Computed values

PBEsol ΔSCF on r2SCAN+rVV10 geometries gives a surface Pt atom (bonded to 9 Pt, and to Cl of the adsorbate; 0.1 Å above the adsorbate-free surface's top heavy atom; one of 2 alike) beside intact adsorbed HfCl4 on bare Pt(111) slab (0.94 nm⁻² coverage) (remark: its lab check passed, but had no case like this) a Pt 4f7/2 BE (vs. E_F, one-point calibration to experiment) of 71.06 eV and a ΔBE(Pt 4f7/2) vs. the substrate peak of 0.00 eV.
r2SCAN ΔSCF on r2SCAN+rVV10 geometries predicts that a Pt atom (bonded to 4 C, and to 2 Ru and Al of the surface) of intact adsorbed Pt(MeCp)Me3 on RuAl(110) (clean surface) (1.00 nm⁻² coverage) (remark: its lab check passed, but had no case like this; partly dissociated, with a bond stretched by over 18%; its calibration, in a metal, may not carry over; at best metastable, as a reacted form is lower; less sure for a transition metal in a compound) has a Pt 4f7/2 BE (vs. E_F, one-point calibration to experiment) of 72.42 eV.